Computed values

| Crystal | Space group | Method | E_f [eV per atom] |
|---|---|---|---|
| Dy2Pd2O7 | Fd-3m | r2SCAN meta-GGA | -2.17 |
| Cd2Hf2N | P-3m1 | DFT-LDA | -0.94 |
| chalcopyrite BeCN2 | I-42d | HSE06 hybrid DFT | -0.44 |
| ScCsSe2 | R3m | r2SCAN meta-GGA | -1.83 |
| Pt4Co5 | I4/mmm | r2SCAN meta-GGA | -0.11 |
| LaRhGeO5 | Pbam | r2SCAN meta-GGA | -2.20 |
| Pt2Co | C2/m | r2SCAN meta-GGA | -0.09 |
| Pd2RhAs6 | P21/c | r2SCAN meta-GGA | -0.41 |
| PtSc24Te12S23 | Pmm2 | HSEsol | -1.88 |
| IrNa2N | Cmcm | r2SCANh | -0.15 |
| Ta2HfC | R-3m | r2SCAN meta-GGA | -0.42 |
| Pt3Cs2Ge3 | Cmcm | r2SCAN meta-GGA | -0.42 |